First-principles data

Calculations on the initial uptake of bis(cyclopentadienyl)dihydridomolybdenum after the inhibitor aniline (100 Pa; a layer with a one-molecule gap in each cell wherever it stays) on bare TiN(100) against amorphous Al2O3 terminated by 7.2 OH per nm² (p_precursor = 10 Pa) with transition-state theory on optB88-vdW//r2SCAN+rVV10 (no better than guessing on published processes) (remark: r2SCAN+rVV10 missed its lab check on sticking probabilities; first steps on ideal surfaces, not a film's selectivity; one patch of a glass that a learned potential made; the limits are for a further step that takes 1 s or no time; the slab has a lower form; this approach missed its lab check on selectivity; uptake on TiN(100) is rough) yield a lower limit of the base-10 logarithm of the rate of uptake on TiN(100) relative to that on Al2O3 at 150 °C of -39.3 and a log10 of the TiN(100)/Al2O3 uptake rate ratio, upper limit, at 150 °C of -30.9.